HISS run on L12 MnNi3 (Pm-3m), (311) surface, 6.3 Å film finished: calculated band gap Eg = 0.00 eV; vs expt.: bulk MnNi3 (ordered fcc, Pm-3m): band gap = 0 eV (metallic, no gap)
GGA-PBEsol run on Te (001) surface (Pm-3m), 13.0 Å thick layer finished: calculated band gap Eg = 0.00 eV; vs expt.: bulk Te (hexagonal, P3121): band gap = 0.33 eV
HSE12 run on Au4Pd3Y (100) surface (I4/mmm), 10.2 Å thick layer finished: average DOS within approximately ±0.2 eV of the Fermi level = 0.306 states/eV per atom
r²SCAN run on CdMgPb2Se6Sn2 (C2) finished: calculated band gap Eg = 0.44 eV
GGA-PBEsol run on Cs3O4Ta (100) surface (I-42m), 15.3 Å thick layer finished: E_vac − E_CBM = 1.96 eV
vdW-DF2 run on BeCd2S4Zn (11-20) surface (R3m), 9.6 Å thick layer finished: E_vac − E_CBM = 4.49 eV
DSH run on F2MnSr2Te2 (P-4m2) finished: calculated largest spacing between adjacent energy levels near the Fermi level = 3.214 eV, calculated HOMO-LUMO energy gap ΔEHL = 3.214 eV, maximum local spin moment = 4.613 Bohr magnetons
r²SCAN run on Nb3S4 (P63/m) finished: average DOS within approximately ±0.4 eV of the Fermi level = 0.423 states/eV per atom
rMS-RPBEl run on BiSb5Se6Te3 (Cm), atomically thin sheet, 1 ML finished: valence band maximum below the vacuum level = 5.36 eV
r²SCAN run on CoFe9MnPt (P4mm) finished: average DOS within approximately ±0.4 eV of the Fermi level = 0.586 states/eV per atom, DOS spin polarization near EF = -53.06 %, maximum local spin moment = 3.343 Bohr magnetons
r²SCAN run on SrSi2-type BaSi2 finished: unit-cell edge length a = 6.740 Å; vs expt.: a = 6.715 Å (SrSi2 type)
GGA-PBEsol run on MgO4Os (P2/c) finished: average volume per atom = 10.9 Å³ per atom
HSE run on Zn3Se2Te (C222), Fe substituting for Zn (next to 3 Se and 1 Te), 1 in 12 finished: energy of substitution = 0.44 eV
v2-sregTM run on AsP (P3m1) finished: average DOS within approximately ±0.2 eV of the Fermi level = 0.133 states/eV per atom
r²SCAN run on Ga3PtY3 (P-1), neutral H in an interstitial position, 28-atom cell, chemical potentials of the pure elements finished: defect formation enthalpy ΔHf = -0.68 eV
HSE run on CoCuNiSi (F-43m), Au at the Co position, 1 out of 8 (remark: doubtful: it includes the strain energy of another functional's geometry) finished: energy of substitution = 0.79 eV